r²SCAN+rVV10 predicts that Fm-3m BaO(100) on P3121 Te(10-10) has an ideal work of separation (W_sep) of 0.472 J m-2, a shortest interatomic distance across the interface of 2.00 angstrom and an interface dipole Δ of -1.74 eV.
r²SCAN+rVV10 predicts that Fm-3m Ag(111) on Pmn21 Ag3PS4(010) has a shortest interatomic distance across the interface of 2.64 angstrom and an interface dipole Δ of -0.429 eV.
HSE06 + spin-orbit coupling gives the InAlN (In fraction 0.3125)/InAlN (In fraction 0.125) heterojunction on In0.3125Al0.6875N(0001) a band offset CBM(In0.125Al0.875N) − CBM(In0.3125Al0.6875N) of 0.805 eV, a computed E_g(In0.3125Al0.6875N) of 2.95 eV and a computed E_g(In0.125Al0.875N) of 4.10 eV.
r²SCAN+rVV10 predicts that Cmce P(010) on Cmc21 Bi2SiO5(110) has an ideal work of separation (W_sep) of 0.339 J m-2, a shortest interatomic distance across the interface of 3.15 angstrom and an interface dipole Δ of 0.488 eV.
r²SCAN+rVV10 predicts that the cubic AlAs (110)/orthorhombic SrHfO3 (010) interface, fit 3 has an ideal work of separation (W_sep) of 1.32 J m-2, a shortest interatomic distance across the interface of 1.83 angstrom and an interface dipole Δ of 2.31 eV.
r²SCAN+rVV10 predicts that the hexagonal AlN (10-10)/trigonal La2O3 (0001) interface, fit 2 has an ideal work of separation (W_sep) of 2.09 J m-2, a shortest interatomic distance across the interface of 1.76 angstrom and an interface dipole Δ of 1.15 eV.
r²SCAN+rVV10 with HSE06 band edges predicts that α-Pa (101) on orthorhombic SrCaSi (101), fit 3 (remark: this method failed a lab check: a barrier's change between two metals on one substrate) has an n-type Schottky barrier height of 0.0198 eV and a p-type Schottky barrier height of 0.822 eV.
r²SCAN+rVV10 gives Fd-3m C(110) on F-43m ScPdSb(110) a shortest interatomic distance across the interface of 2.20 angstrom.
HSE06 with r²SCAN's spin-orbit shift predicts that the 2D heterostructure BiTeI/SnS2 has a computed E_g(SnS2) of 2.46 eV and a computed E_g(BiTeI) of 1.17 eV.
r²SCAN+rVV10 gives the bcc Na (100)/monoclinic Ni5Ge3 (100) interface an ideal work of separation (W_sep) of 1.55 J m-2, a shortest interatomic distance across the interface of 2.79 angstrom and a contact potential difference Φ(Na) − Φ(Ni5Ge3) of -2.15 eV.
r²SCAN+rVV10 with HSE06 band edges predicts that a film of cubic ZrO2 (110) on cubic BaSnO3 (110) has a band offset VBM(ZrO2) − VBM(BaSnO3) of 0.449 eV and a band offset CBM(ZrO2) − CBM(BaSnO3) of 2.86 eV.
a dielectric-dependent hybrid + spin-orbit coupling gives the CaSnO3/LaAl0.5Sc0.5O3 heterojunction on BaTiO3(001) (remark: this method failed a lab check: barrier for electrons) a band offset CBM(LaAl0.5Sc0.5O3) − CBM(CaSnO3) of 2.22 eV.